Task: estimate the r2SCAN meta-GGA result for Sr2Pd2Tl [Immm].
Answer: energy of formation -0.60 eV per atom

Q: What does r2SCAN meta-GGA give for CsLiY2O4 [P2/m]?
A: The calculated band gap is 3.25 eV.

Q: What does r2SCAN+rVV10 give for K2Ag3Ca3Br11 [Cm]?
A: The density is 4.08 g/cm³, the energy above competing phases is 25 meV/atom and the cohesive energy is 3.44 eV/atom.

Task: estimate the HSE06 hybrid DFT result for LuGaGeO5 [Pbam].
Answer: calculated least direct gap 5.15 eV

Q: What does r2SCAN meta-GGA give for BaNb2O3(PO4)2 [R-3c]?
A: The volume is 13.8 Å³ per atom.

Q: What does r2SCAN+rVV10 give for SrMgP2O7 [P-1]?
A: The net moment is 0.00 μB per atom.

Task: estimate the r2SCAN meta-GGA result for RbNb(BO3)2 [R-3m].
Answer: density 3.74 g/cm³, energy above competing phases 20 meV/atom and cohesive energy 6.35 eV/atom

Q: What does r2SCAN meta-GGA give for interstitial H (H_i) in rhombohedral SmAlO3 (remark: 4f moments left out)?
A: The binding energy of one added H atom is -3.66 eV, the volume that one added H atom takes up is 4.5 Å³ and the change of the cell's net moment with one H atom added is 0.98 μB.

Task: estimate the HSE06 hybrid DFT result for Cs2SnBrF5 [I4mm].
Answer: calculated band gap 5.29 eV

Task: estimate the r2SCAN meta-GGA result for LiMg2AlO4 [Cmmm].
Answer: hole self-trapping energy 0.85 eV and depth of the self-trapped hole's level 2.54 eV

Q: What does r2SCAN+rVV10 give for HgZn3S4 [I-42m]?
A: The net moment is 0.00 μB per atom.

Task: estimate the VASP (PBE+U) result for C in Al11Ga25N36.
Answer: level above the valence edge 1.098 eV, DLTS peak temperature 511 K, luminescence energy 2.39 eV and radiative electron capture coefficient 0.422 10⁻¹³ cm³/s

Q: What does DFT (PBE) give for BaCu2(110) [Fd-3m]?
A: The work function is 2.22 eV.

Q: What does r2SCAN+rVV10, against HSE06's band edges give for interstitial H (H_i) in Sr2PBr [R-3m]?
A: The defect's deepest level, from the nearer band edge is 0.85 eV, the defect's donor level, below the conduction-band bottom is 0.85 eV and the defect's acceptor level, above the valence-band top is 1.37 eV.

Q: What does r2SCAN meta-GGA give for MgPtBi [F-43m]?
A: The energy of formation is -0.60 eV per atom.

Task: estimate the DFT code (PBEsol) result for Si: silicon with 1 B, 1 P and 1 H added, and 1 Si removed, in charge state +1, structure 27e7d8.
Answer: energy from the start -0.77 eV

Task: estimate the r2SCAN meta-GGA result for AcPdCu4 [Cmmm].
Answer: energy of formation -0.30 eV per atom

Task: estimate the r2SCAN meta-GGA result for CaLa2PtGe2 [P2_1/m].
Answer: density 6.90 g/cm³, energy above competing phases 50 meV/atom, cohesive energy 4.89 eV/atom and states at Fermi level 0.33 per eV per atom

Task: estimate the r2SCAN meta-GGA result for the (116) surface of TbTc2Si2 [I4/mmm].
Answer: work function 4.15 eV

Task: estimate the VASP (HSE06 single points, Freysoldt) result for a fourfold-coordinated vacancy in HfO2 at Δμ(O) = −2.1 eV.
Answer: relaxation energy of the first electron 1.39 eV and binding energy 0.000 eV

Task: estimate the DFT (PBE) result for Li2SrGe [Pmmn].
Answer: density 3.11 g/cm³, energy above competing phases -29 meV/atom, cohesive energy 2.57 eV/atom and states at Fermi level 0.12 per eV per atom

Q: What does PBEsol energies in the five-frequency model give for Sb in a dilute Ag–Sb alloy at 400 °C and −1.4 GPa (remark: positive pressure is hydrostatic tension)?
A: The activation energy of the solute's diffusion is 1.71 eV.

Q: What does rev-vdW-DF2 give for La2TeI2 [R-3m]?
A: The net moment is 0.00 μB per atom.

Q: What does r2SCAN meta-GGA give for CuTaS3 [Pnma]?
A: The density is 5.68 g/cm³, the energy above competing phases is -42 meV/atom and the cohesive energy is 5.06 eV/atom.

Q: What does r2SCAN+rVV10 give for ScI2 [P-3m1]?
A: The volume is 33.1 Å³ per atom.

Q: What does r2SCAN meta-GGA give for LiGaSi2N4 [I-4]?
A: The shear modulus is 129 GPa and the Young's modulus is 319 GPa.

Task: estimate the r2SCAN meta-GGA result for ScOF(110) [Fddd].
Answer: surface energy 1.02 J/m²

Q: What does VASP (PBE-D3) give for ATS-structured SiO2 at a temperature of 355 K and a pressure of 1 bar (binary SF6/N2, y_SF6 = 10%)?
A: The selectivity is 160.

Q: What does HSE06 hybrid DFT give for double perovskite Cs2NaScCl6?
A: The calculated least direct gap is 5.54 eV.

Q: What does r2SCAN, for its lowest face give for Y2CF2 [P-3m1]?
A: The surface energy is 0.36 J/m² and the ionisation energy of the face is 4.05 eV.

Task: estimate the the study of adsorption in HSE06 (starting from r2SCAN's structures) result for M'-type TmTaO4(010).
Answer: adsorption energy of OH by HSE06 2.29 eV

Task: estimate the r2SCAN, averaged at 300 K result for InOBr [Pmmn].
Answer: mean hole mass 1.12 mₑ